Simulation summary

ligand-exchange pathway from TaF<sub>5</sub> + GeH<sub>4</sub> to TaHF<sub>4</sub> + GeH<sub>3</sub>F in the gas phase by ωB97X-D3(BJ) -> Ta–F bond distance (reacting bond, first reactant) 1.85 Å, MBO(Ta–F) for the reacting bond in the first reactant 1.07, Hirshfeld charge of Ta in the first reactant 1.04 e, d(Ge–H) of the reacting bond in the second reactant 1.53 Å, Mayer bond index for the Ge-H bond that reacts in the second reactant 0.96, Hirshfeld charge on Ge in the second reactant 0.24 e